Simulation summary

We ran r2SCAN+D4 on γ-magnesium orthosilicate ([001], [110] shear strain component = +3.6%) and found that its energy relative to the unstrained cell is 5.291 meV/atom and its shear stress is 5.074 GPa.

When C40 niobium disilicide [P6222] is calculated with RPBE, the density of states within about 0.2 eV of the Fermi level is 0.387 states/eV per atom.

We ran GGA-PBEsol on La2ScAlO6 [P21/c] and found that its mean distance from the Al site to its 6 nearest neighbours is 1.919 Å.

When GeSi4C5 [P3m1] (keeping the SnSi4C5 lattice) is calculated with HSE06@PBE, the calculated band gap is 2.4 eV.